First-principles data

[CCSD(T)//ωB97X-D3(BJ)] the gas-phase dissociative electron attachment e⁻ + GeCl(NH2)3 → Ge(NH2)3⁻ + Cl (remark: not checked against measurements): thermochemical threshold Eth(0 K) = 2.73 eV
[B2GP-PLYP-D3(BJ)//ωB97X-D3(BJ)] electron-attachment-induced fragmentation of vapor-phase PdOBr into PdBr⁻ and neutral O (remark: not checked against measurements): thermochemical threshold Eth(0 K) = 0.04 eV
[r2SCAN+SOC + Boltzmann transport with a constant mean free path] orthorhombic Rb2Au3 in No. 71, r2SCAN-optimized geometry with lattice parameters a < b < c (remark: not checked against measurements): orbital MR (B ⊥ I, Bλ = 100 T nm, three-axis average) = 0.90 %, orbital MR (B ⊥ I, Bλ = 1000 T nm, three-axis average) = 22 %, three-axis-averaged longitudinal orbital magnetoresistance at Bλ = 100 T·nm = 0.39 %, three-axis-averaged longitudinal orbital magnetoresistance at Bλ = 1000 T·nm = 8.2 %
[rev-vdW-DF2] CCO* on Mo(110) (remark: this method missed its lab check): formation energy E_f with respect to gaseous CH4, H2O and H2 = 1.95 eV
[transition-state theory on optB88-vdW//r2SCAN+rVV10] amorphous SiO2 film surface with an areal OH density of 4.1/nm², reaction O-H* + Ru(cymene)(chd) → O-Ru(cymene)(chd·H)* (Ru(cymene)(chd) = (1,3-cyclohexadiene)(p-cymene)ruthenium) at a full inhibitor layer of bis(dimethylamino)dimethylsilane (bound by SiMe2(NMe2)2 + H* → SiC4H12N* + C2H7N; 2.1 per nm²), less one molecule per cell,, 1.45 nm² surface unit cell, gas-phase pressure of 10 Pa (remark: not checked against measurements; one patch of a glass that a learned potential made; the reference layer relaxed to a lower form; the slab has a lower form; with estimated vibrations): Arrhenius activation energy of the reaction from the adsorbed state at 250 °C = 0.82 eV, log10 of the first-order rate constant for reaction of the adsorbed species, in s⁻¹, at 250 °C = 4.0, log10(k_rev/s⁻¹) at 250 °C = 11.3, log10 of the forward turnover frequency in s⁻¹ at 250 °C, neglecting the reverse reaction = 0.6
[DD-r2SCAN] monoclinic hafnium(IV) oxide in No. 14, O vacancy adjacent to a Sn dopant on a Hf site, lowest formation energy configuration for each q (remark: the supercell may bias an open shell's anisotropy; not checked against measurements): P_min (q = -1, EF at VBM), lowest principal value of the elastic dipole tensor Pij (P > 0 for expansion) = 4.8 eV, P2 (principal elastic dipole components ordered P1 ≤ P2 ≤ P3, positive = expansive), q = -1, EF = E_VBM = 6.7 eV, largest elastic dipole eigenvalue at charge -1, Fermi energy at the valence-band maximum (positive if the lattice expands) = 11.2 eV
[LC-ωPBE-D3(BJ)/SMD//B3LYP-D4] the aqueous cleavage of the Si-O bond of Si(OSiH3)2(OH)-OSiH3 (a cluster model of SiO2) by HF, 3 further explicit waters, etchant at 1 mol/L, associative path (remark: this method missed its lab check; the change with temperature is unreliable): log₁₀(k_TST/s⁻¹) per bond (80 °C, [etchant] = 1 M) = 1.9
[PBEsol] GaN (gallium mononitride), B interstitial, defect charge of +3 (remark: from a small supercell, whose images affect the defect strongly; rough, as an atom is too loosely held to be harmonic; the force constants are rough): stretching force constant between boron and each of its 3 nearest nitrogen atoms = 12.4 eV/Å², stretching force constant between boron and each of its 3 nearest gallium atoms = 7.1 eV/Å²
[ωB97M-V/SMD//B3LYP-D4 with no outer waters] aqueous [In(SO4)2(H2O)4]⁻, octahedral, singlet, ligand bound by 2 sulfuryl O; ligand, in any protonation state: sulfate: In charge in Knizia's intrinsic atomic orbital scheme = 1.60 e, avg. IAO charge on a bound SO4 ligand = -1.51 e, average H2O ligand charge (IAO) = 0.11 e, max q_IAO(H) = 0.435 e
[ωB97M-V//ωB97X-D3(BJ)] gas-phase OsOCl fragmenting into OsCl and atomic oxygen (remark: not checked against measurements): dissociation energy at 0 K = 5.84 eV
[detailed balance with unit sticking on r2SCAN+rVV10//rev-vdW-DF2] H2 adsorbed on Si-terminated TiSi(210) (axes b < c < a) (remark: the same calculation in rev-vdW-DF2 missed its lab check on binding energies): log10 of the desorption rate constant in s⁻¹ at 200 °C = 11.0, log10 of the desorption rate constant in s⁻¹ at 300 °C = 11.5, log10 of the desorption rate constant in s⁻¹ at 400 °C = 12.0
[harmonic transition-state theory on rev-vdW-DF2] Si3H8* dissociation into SiH3SiH2* and SiH3* on the Ni/Si-terminated NiSi(111) surface (remark: this method missed its lab check on barriers): log10 of the forward rate coefficient in s⁻¹ at 200 °C = 6.1, log10 of the forward rate coefficient in s⁻¹ at 300 °C = 6.9, log10 of the forward rate coefficient in s⁻¹ at 400 °C = 7.5, common logarithm of the rate constant of the back reaction in s⁻¹ per site, at 300 °C and unit coverages = -5.4, log10 of the reactive sticking probability at 300 °C = -4.6
[PBE0-D3(BJ)//ωB97X-D3(BJ)] gas-phase SiF2 fragmenting into SiF and atomic fluorine (remark: not checked against measurements): dissociation energy at 0 K = 6.39 eV
[optB88-vdW//r2SCAN+rVV10] bare Cu(110) surface, butanethiol adsorbed, cell footprint 1.08 nm² (remark: not checked against measurements): adsorption energy of the intact molecule, negative when bound = -1.10 eV
[ωB97X-D3(BJ)] gaseous ZnHCl, name: chlorohydridozinc: ω_1 (harmonic, 4 modes in ascending order) = 430 cm-1, ω_2 (harmonic, 4 modes in ascending order) = 450 cm-1, ω_3 (harmonic, 4 modes in ascending order) = 450 cm-1, ω_4 (harmonic, 4 modes in ascending order) = 2005 cm-1
[r2SCAN+rVV10//rev-vdW-DF2] ring-closed C(C(CH2)2)CH(O)CHC(CH)CHCH adsorbed on ruthenium (0001) (remark: the same calculation in rev-vdW-DF2 missed its lab check): formation energy E_f with respect to gaseous CH4, H2O and H2 = 9.07 eV